Simulation summary

Crystal & Space group & Functional & Lattice parameter a [Å] & Lattice parameter c [Å] & Density ρ [g/cm3] & Average nearest-neighbor distance [Å] \\
\hline
tetragonal Sr$_3$STe$_2$ & I4/mmm, no. 139 & DFT-PBEsol & 4.550 & 19.13 & 4.614 & 3.104 \\